DFT results

DFT (r2SCAN) run on non-crystalline InGaZnO4, In atom (neighbours O at 2.12, 2.14, 2.19, 2.20, 2.22 and 2.33 Å; nearest metal In at 3.16 Å; 4.0 Å from the defect) at an O vacancy (charge +1; the missing O was bonded to 2 Ga and 1 Zn; nearest metals Ga at 1.8 Å, Ga at 1.8 Å, Zn at 2.4 Å, Ga at 3.9 Å and In at 3.9 Å) (remark: a learned potential made the glass; this form is never the stable one in HSE06) finished: s-orbital spin population in the atom's PAW sphere = -0.001 electrons, p-electron spin moment of the atom within its PAW sphere = 0.000 electrons, d contribution to the atomic spin moment inside the PAW sphere = 0.000 electrons